ScYN2 in P3m1 | revPBE | formation energy per atom -1.77 eV atom⁻¹